Simulation summary

[r²SCAN] Ga2TiO5 in Pnma: mass density = 5.00 g/cm^3, ΔE vs. competing phases = 47 meV atom⁻¹, cohesion energy = 5.58 eV atom⁻¹
[r2SCAN+U] WFe₄MgSr₈O₂₀ in P4/n, no. 85: mass density = 5.70 g/cm^3, ΔE vs. competing phases = 5 meV atom⁻¹, DOS at EF = 0.05 per eV per atom
[r2SCAN+rVV10] SnPdK₂S₄ in I4/mcm, no. 140: mass density = 3.74 g/cm^3, ΔE vs. competing phases = 1 meV atom⁻¹, cohesion energy = 3.69 eV atom⁻¹
[r²SCAN] La23TcO24(O2)12 in Pm: mass density = 6.09 g/cm^3, ΔE vs. competing phases = 86 meV atom⁻¹, cohesion energy = 6.26 eV atom⁻¹
[r2SCAN+rVV10] As₂S₉ in R32, no. 155: mass density = 1.73 g/cm^3, ΔE vs. competing phases = 110 meV atom⁻¹, cohesion energy = 3.04 eV atom⁻¹
[r²SCAN] ZnF₂·H₂O in Cmcm, no. 63: mass density = 3.82 g/cm^3, ΔE vs. competing phases = 34 meV atom⁻¹, cohesion energy = 3.58 eV atom⁻¹
[r²SCAN] W₉Sc₇C₁₆ in R3̄m, no. 166: mass density = 10.23 g/cm^3, ΔE vs. competing phases = 35 meV atom⁻¹, cohesion energy = 7.33 eV atom⁻¹, DOS at EF = 0.28 per eV per atom
[r²SCAN] ZnMgO₂ in Pna2₁, no. 33: mass density = 4.28 g/cm^3, ΔE vs. competing phases = 52 meV atom⁻¹, cohesion energy = 4.46 eV atom⁻¹
[r2SCAN+rVV10] NbLi₃S₄ in I4̄2m, no. 121: mass density = 2.35 g/cm^3, ΔE vs. competing phases = 44 meV atom⁻¹, cohesion energy = 4.31 eV atom⁻¹ [observed: NbLi3S4 (rock salt): density 2.92 g/cm³ (powder, mechanochemically prepared, may contain amorphous phase, gas pycnometry)]
[HSEsol] In₁₆SbTe₇S₁₆ in Cmm2, no. 35: mass density = 4.46 g/cm^3
[r²SCAN] KU2S2F4 in I4/mmm: mass density = 6.94 g/cm^3, ΔE vs. competing phases = -24 meV atom⁻¹, cohesion energy = 5.49 eV atom⁻¹, DOS at EF = 0.62 per eV per atom
[GGA-PBEsol] CaTl3 in Pm-3m: mass density = 10.02 g/cm^3, DOS at EF = 0.51 per eV per atom
[r2SCAN+U] Mn₅O₈ in R3̄m, no. 166: mass density = 4.81 g/cm^3, ΔE vs. competing phases = 4 meV atom⁻¹ [observed: Mn5O8 (phase not stated): density 4.85 g/cm³ (293 K)]
[r2SCAN+U] Mg8AlV15O32 in R-3m: mass density = 4.18 g/cm^3, ΔE vs. competing phases = 3 meV atom⁻¹
[r²SCAN] Fe₄N₃ in I4/mmm, no. 139: mass density = 6.76 g/cm^3, ΔE vs. competing phases = 157 meV atom⁻¹, cohesion energy = 4.69 eV atom⁻¹, DOS at EF = 0.37 per eV per atom
[r2SCAN+rVV10] BiPtSb in P2₁3, no. 198: mass density = 12.11 g/cm^3, ΔE vs. competing phases = 10 meV atom⁻¹, cohesion energy = 4.21 eV atom⁻¹, DOS at EF = 0.17 per eV per atom